Simulation summary

[RPBE] Al cluster with 6 atoms on Cu(111), no chemical reaction with the support (remark: the same calculation in r2SCAN+rVV10 missed its lab check; a larger cell may hold a lower, longer shape): energy of the heaped or upright form less the flat-lying form = 0.91 eV
[PBE0-D3(BJ)/SMD//B3LYP-D4] the aqueous cleavage of the Si-N bond of Si(NH2)2-NH in the ring Si(NH2)2NH(SiH2NH)2 (a cluster model of silicon nitride) by HF, 3 further explicit waters, etchant at 1 mol/L, associative path (remark: this method missed its lab check; the change with temperature is unreliable; probably overstates the barrier, as another protonated group would leave first; ωB97M-V's Si-N barriers are far below those from measured etch rates): common logarithm of the transition-state theory (TST) rate per bond per second in 1 molar etchant at 80 °C = 7.1
[B2GP-PLYP-D3(BJ)//ωB97X-D3(BJ)] gas-phase dissociative ionization e⁻ + MoCp2(OMe) → MoCp(OMe) + Cp⁺ + 2 e⁻ (remark: not checked against measurements): thermochemical threshold at 0 K = 11.58 eV
[r2SCAN with semicore states] a-InGaZnO (In:Ga:Zn = 4:2:3), O atom (bonded to 1 In, 1 Ga and 2 Zn at 1.84 to 2.21 Å), quenched structure 1, no defects (remark: such values missed their lab check; a learned potential made the glass): C_Q (e²qQ/h) of ¹⁷O = -2.01 MHz
[transition-state theory on rev-vdW-DF2//r2SCAN+rVV10] non-crystalline Al2O3 with 7.2 F atoms per square nanometre, ligand transfer F* + AlCl(CH3)2 → Cl* + AlF(CH3)2, which hands Cl to a top Al atom (originally bonded to 2 O and 2 F), in-plane supercell area: 1.11 nm2 (remark: r2SCAN+rVV10 missed its lab check on barriers; a higher saddle may lie on the way; one patch of a glass that a learned potential made; the products lie above the transition state; the surface is metastable, as it has a lower form): base-10 logarithm of the forward rate constant in s⁻¹ at 150 °C, with the adsorbed state as the initial state = 4.2, base-10 logarithm of the forward rate constant in s⁻¹ at 250 °C, with the adsorbed state as the initial state = 5.8, base-10 logarithm of the forward rate constant in s⁻¹ at 350 °C, with the adsorbed state as the initial state = 7.0
[HSE06 ΔSCF on r2SCAN geometries] In-Zn-O in the amorphous phase (In:Zn at. ratio 1:3), In atom (with a share of the trapped electrons; neighbours O at 2.12, 2.24, 2.31, 2.33 and 2.33 Å; nearest metal Zn at 2.84 Å; 2.01 Å from the defect) at an O vacancy (charge 0; the missing O was bonded to 3 In and 1 Zn; nearest metals In at 2.0 Å, In at 2.0 Å, In at 2.7 Å, Zn at 2.7 Å and Zn at 2.9 Å) (remark: not checked against measurements; a learned potential made the glass; it may ionize in a larger cell): ΔEB(In 3d) with respect to the pristine-film In average = -0.57 eV
[r2SCAN+rVV10 on rescaled r2SCAN geometries] cubic NiAl (nickel monoaluminide) (space group Pm-3m, cubic), P bound to the Al vacancy, P with 8 Ni and 6 Al neighbors (remark: not checked against measurements; the lone vacancy reconstructs, with one Ni atom moved from its own site to a site of Al): binding energy Eb between the vacancy and the P interstitial (zero-point vibrations omitted, positive if binding is favourable) = 5.55 eV, P–vacancy binding energy (relative to interstitial P, positive for attraction, with r2SCAN ZPE correction) = 5.58 eV
[ωB97M-V//ωB97X-D3(BJ)] gas-phase DEA reaction CFBrI + e⁻ → CFBr⁻ + I (remark: not checked against measurements): thermochemical threshold at 0 K = -0.09 eV
[rev-vdW-DF2] reaction of adsorbed H2 with adsorbed F to give adsorbed HF and adsorbed H on Mo(110) pre-covered with 7.1 F atoms per nm², periodic surface cell of 1.12 square nanometres (remark: the layer rearranges into a higher form than its reference, and a lower one may exist): hydrogen–hydrogen distance in the transition structure (bond being broken) = 1.02 Å, H–F distance in the transition state, forming bond = 1.18 Å, absolute value of the transition-state imaginary frequency, frozen slab = 672 cm⁻¹, transition-state net Bader charge of the adsorbate = -0.58 e, ZPVE correction to the forward barrier height = -0.04 eV
[PW6B95-D3(BJ)//ωB97X-D3(BJ)] the gas-phase oxidative addition Ir(acac) + H2 → IrH2(acac), acac: acetylacetonate (remark: the same calculation in ωB97M-V missed its lab check on transition metals' reaction enthalpies): enthalpy of reaction at 298 K = -179.4 kJ mol⁻¹
[rev-vdW-DF2 on r2SCAN+rVV10 geometries] non-crystalline SiO2 of normal mass density from a bond-switching simulation, reaction Si-O + NH3 → Si-NH2 + H-O of one molecule with one Si-O bond, averaged over 3 representative bonds (remark: barely checked against measurements; the glass is a bond-switching model; probably about 0.2 eV too low, to judge by coupled cluster on molecules; at some sites the attacked bond doesn't fully break): relative TS energy ΔETS (w.r.t. the gas-phase reactant and guest-free glass) = 1.80 eV
[rev-vdW-DF2] adsorbate-free TiN(100), ordered monolayer of the amine C8H19N (R-NH2 → RNH2*, R = octyl), 2-molecule cell, 3.2 molecules/nm² (remark: this kind of calculation missed its lab check; such tilts were far too large): mean chain tilt from the substrate normal = 56 degrees
[BEEF-vdW + harmonic transition-state theory on rescaled rev-vdW-DF2 geometries and vibrations] inward diffusion of P at the Al-terminated γ-TiAl(110) surface, indices of the four-atom cell, 1.5 P atoms/nm², from its most stable site on the surface to that up to 2.15 Å deep (remark: not checked against measurements; the saddle leads to a state with a displaced host atom): rate constant at 200 °C expressed as log₁₀(k/s⁻¹) = -10.2, rate constant at 300 °C expressed as log₁₀(k/s⁻¹) = -6.3, rate constant at 400 °C expressed as log₁₀(k/s⁻¹) = -3.6
[HSE06-D3(BJ)//r2SCAN+rVV10 with a CCSD(T) cluster correction] Ge(110):H (1 H per top Ge), etch step (*Ge)(*GeH)2GeH + HBr(g) → (*Ge)(*GeH)2GeBr + H2(g) (HBr replacing H), lateral cell size: 1.36 nm² (remark: r2SCAN+rVV10 missed its lab check on barriers; includes a rearrangement after desorption): effective barrier (largest energy rise from an earlier to a later state along the pathway, including desorption) = 1.46 eV
[transition-state theory on r2SCAN+rVV10] bare (0001) face of ruthenium, RuO4 adsorbed on a full inhibitor layer of acetic acid (bound by AcOH → C2H3O2* + ½ H2; 7.6 per nm²), less one molecule per cell,, 1.57 nm² periodic slab model (remark: not checked against measurements; with estimated vibrations): Arrhenius activation energy for molecular desorption (250 °C) = 4.31 eV, log10 of the frequency factor for molecular desorption in s⁻¹ at 250 °C = 17.7, decadic logarithm of the molecular desorption rate constant in s⁻¹ at 150 °C = -33.6, decadic logarithm of the molecular desorption rate constant in s⁻¹ at 250 °C = -23.8, decadic logarithm of the molecular desorption rate constant in s⁻¹ at 350 °C = -17.1
[LAK on r2SCAN geometries] amorphous In-Ga-Zn oxide (In:Ga:Zn = 1:3:6), Zn atom (neighbours O at 1.95, 2.02, 2.13 and 2.32 Å; H at 1.62 Å; nearest metal Ga at 2.76 Å; 1.62 Å from the defect) at an O vacancy holding one H (charge -1; as H on metal; the missing O was bonded to 2 Ga and 1 Zn; nearest metals Ga at 1.8 Å, Zn at 2.0 Å, Ga at 2.4 Å, Zn at 2.5 Å and Zn at 3.1 Å) (remark: such values missed their lab check; a learned potential made the glass; it may ionize in a larger cell; metals trap two of the electrons, and in HSE06 such forms are almost never as stable as charge +1; the sign means little, as η is near 1): C_Q(⁶⁷Zn) = 18.9 MHz, quadrupolar asymmetry parameter ηQ = 0.97
[hybrid DFT (HSE06)] O interstitial in low-density amorphous InGaZnO4 (4.75 g/cm³), at a site where it rests at charge 0 as a peroxide ion, with O bonded to Zn at 1.96 Å, Ga at 2.13 Å, and O bonded to Zn at 2.02 Å, In at 2.16 Å (remark: a learned potential made the glass; not checked against measurements, and a related check on crystals missed; the RPA puts such levels lower in energy; one site in one model): (0/2-) defect level below the bottom of the conduction band = 0.96 eV
[DFT (r2SCAN)] wurtzite-structure GaN with 25% of its cation sites occupied by Yb, single-domain, fully relaxed Ga36Yb12N48 supercell, one special quasi-random structure (remark: not checked against measurements): piezoelectric constant e33 = 1.52 C/m2, piezoelectric constant e31 = -0.56 C/m2, piezoelectric constant e15 = -0.28 C/m2, piezoelectric stress constant e31,f of a clamped thin film = -1.25 C/m2
[transition-state theory on rev-vdW-DF2//r2SCAN+rVV10] a-Si3N4 with 4.3 NH2/nm² and 4.3 NH/nm², reaction Ru(tmm)(CO)3 → Ru(tmm)(CO)2* + CO (Ru(tmm)(CO)3 = tricarbonyl(trimethylenemethane)ruthenium) at a full inhibitor layer of acetylacetone (enol) (bound by Hacac + NH2* → C5H7O2* + NH3; 3.4 per nm²), in-plane cell area 1.16 nm², pressure of the gas 10 Pa (remark: not checked against measurements; from a constrained structure, not a true saddle; its edge-sharing tetrahedra may be unusually reactive; one patch of a glass that a learned potential made; the final products' energy is unknown; the slab has a lower form; with estimated vibrations): log10 of the site-normalized net reaction rate in s⁻¹ at 150 °C, with competing channels neglected = -72.7, log10 of the site-normalized net reaction rate in s⁻¹ at 250 °C, with competing channels neglected = -58.9, log10 of the site-normalized net reaction rate in s⁻¹ at 350 °C, with competing channels neglected = -49.4
[HSE06 on r2SCAN geometries] Ga-Zn-O in the amorphous phase (Ga:Zn at. ratio 1:2), Zn atom (bonded to 4 O; 3.34 Å from the defect) at an O vacancy (charge +2; the missing O was bonded to 4 Zn; nearest metals Zn at 2.1 Å, Zn at 2.4 Å, Zn at 2.5 Å, Zn at 2.9 Å and Ga at 3.0 Å) (remark: such values missed their lab check; a learned potential made the glass; includes a lasting rearrangement of the glass): C_Q(⁶⁷Zn) = 18.1 MHz
[HSE06 on r2SCAN+rVV10 geometries] layered hexagonal phase of AlN with a scandium cation fraction of 41.7%, constrained to stay flat, on a wurtzite-phase (0001) template at +1% epitaxial strain, single quasirandom Al28Sc20N48 supercell (remark: not checked against measurements): anion-aligned VBM shift from the wurtzite film = 1.16 eV, lowest unoccupied level with respect to that of the wurtzite film, using the anions for alignment = -0.61 eV
[r2SCAN+rVV10] isolated slab with 5 metal-atom layers built from bulk P42/nmc ZrO2 in the (101) orientation, indexed in a 3.6 × 3.6 × 5.2 Å basis, double-sided H2O adsorption, 3 per side per 45 Å² cell (remark: not checked against measurements): avg. M–OH bond length (surface OH, bound to 2 cations) = 2.23 Å, average Bader charge on surface OH groups coordinated to 2 metal atoms = -0.72 e, avg. M–OH bond length (surface OH, bound to 3 cations) = 2.34 Å, average Bader charge on surface OH groups coordinated to 3 metal atoms = -0.71 e, average bond length d_avg between surface H2O and its 1 coordinating cation = 2.38 Å, average Bader charge of surface H2O bonded to 1 cation = -0.01 e
[LDA on r2SCAN+rVV10 geometries] a shorted capacitor of wurtzite Al0.67Sc0.33N (0001) between Mo(110) electrodes, 8 cation planes thick, ordered alloy with zigzag chains of the rarer cation, bcc Mo strained to fit the film, abrupt single-domain model, with 2/3 N added for each outermost cation at its top interface, polarized away from the top interface (remark: not checked against measurements; an electrode reconstructed): change in electron barrier height at the top interface relative to the stoichiometric interface = 0.64 eV
[ωB97M-V/C-PCM//B3LYP-D4] the aqueous cleavage of the Si-O bond of Si(NH2)(OH)2-OSiH3 (a cluster model of silicon oxynitride) by HF2⁻, 3 further explicit waters, etchant at 1 mol/L, associative path (remark: this method missed its lab check): ΔG of the product complex vs. separated reactants (25 °C) = -8.1 kJ mol⁻¹